Calculations on an O atom (bonded to 2 Ga and 1 Zn; 3.26 Å from the defect) at interstitial H (charge +1; as a hydroxyl; nearest metals Zn at 2.4 Å, Zn at 2.5 Å, In at 2.7 Å, Ga at 3.5 Å and In at 3.6 Å) in low-density non-crystalline InGaZnO₄ (mass density 5.24 g/cm³) with r²SCAN (remark: not checked against measurements; a learned potential made the glass; without the cell's charged background, about 0.2 eV higher per unit of positive charge; with the core hole its sign may differ) yield an initial-state chemical shift of the O 1s binding energy from its mean in the defect-free film of 0.16 eV and an initial-state contribution to the O 1s binding energy shift, referenced to the same atom with no defect present of 0.11 eV.